First-principles data

Ag15Li5Po3 (P-3), neutral Li-site vacancy, Li-rich regime by DFT-r2SCAN → defect formation energy 1.47 eV